{"formula": "MnO4Ta", "sg": "C2/m", "case": "at T = 600 K", "xc": "r2SCAN+U", "lattice thermal conductivity along the a axis within a single 100 nm grain [W/(m·K)]": 2.0, "κ_L ∥ b (within one 100 nm grain) [W/(m·K)]": 4.0, "κ_L along c in a single 100 nm grain [W/(m·K)]": 2.9}
{"formula": "Ge2La6MgS14", "sg": "P3", "case": "at T = 300 K", "xc": "r²SCAN", "lattice thermal conductivity along the a axis within a single 100 nm grain [W/(m·K)]": 1.2, "κ_L ∥ b (within one 100 nm grain) [W/(m·K)]": 1.2, "κ_L along c in a single 100 nm grain [W/(m·K)]": 1.6}
{"formula": "BeS", "sg": "P42/mnm", "case": "at T = 600 K", "xc": "r²SCAN", "lattice thermal conductivity along the a axis within a single 100 nm grain [W/(m·K)]": 14, "κ_L ∥ b (within one 100 nm grain) [W/(m·K)]": 14, "κ_L along c in a single 100 nm grain [W/(m·K)]": 24}
{"formula": "O4PtZn2", "sg": "P4322", "case": "at T = 300 K", "xc": "r²SCAN", "lattice thermal conductivity along the a axis within a single 100 nm grain [W/(m·K)]": 6.2, "κ_L ∥ b (within one 100 nm grain) [W/(m·K)]": 6.2, "κ_L along c in a single 100 nm grain [W/(m·K)]": 7.2}
{"formula": "AsRuTe", "sg": "P21/c", "case": "at T = 300 K", "xc": "r²SCAN", "lattice thermal conductivity along the a axis within a single 100 nm grain [W/(m·K)]": 9.6, "κ_L ∥ b (within one 100 nm grain) [W/(m·K)]": 11, "κ_L along c in a single 100 nm grain [W/(m·K)]": 11}
{"formula": "Ba3O9Sb2Zn", "sg": "P-3m1", "case": "at T = 600 K", "xc": "r²SCAN", "lattice thermal conductivity along the a axis within a single 100 nm grain [W/(m·K)]": 1.9, "κ_L ∥ b (within one 100 nm grain) [W/(m·K)]": 1.9, "κ_L along c in a single 100 nm grain [W/(m·K)]": 1.6}
{"formula": "AgBa2O8P2", "sg": "C2/m", "case": "at T = 300 K", "xc": "r²SCAN", "lattice thermal conductivity along the a axis within a single 100 nm grain [W/(m·K)]": 2.0, "κ_L ∥ b (within one 100 nm grain) [W/(m·K)]": 2.4, "κ_L along c in a single 100 nm grain [W/(m·K)]": 1.9}
{"formula": "F6MgSn", "sg": "R-3", "case": "at T = 600 K", "xc": "r²SCAN", "lattice thermal conductivity along the a axis within a single 100 nm grain [W/(m·K)]": 2.5, "κ_L ∥ b (within one 100 nm grain) [W/(m·K)]": 2.5, "κ_L along c in a single 100 nm grain [W/(m·K)]": 3.2}